First-principles data

When the (010) surface of RbHS (P21/m) (10.1 Å film) is calculated with GW (G0W0@r²SCAN) (remark: doubtful), the calculated bandgap energy is 5.96 eV.

We ran DFT-r2SCAN on iodine on the bromine site (I_Br) (site 2 of 3) in K₂TeBr₆ (P2₁/c) (1/24 substitution) and found that its substitutional energy is 0.42 eV.

When a neutral indium antisite on the scandium site (In_Sc) in Y₃Sc₂InN₆ (P2/m) (24-atom supercell, elemental reference states) is calculated with DFT-PBEsol, the E_form is 4.24 eV.

When Cs₂Ti₂TeSe₃ (P1) is calculated with DFT-r2SCAN, the bulk modulus B is 14 GPa.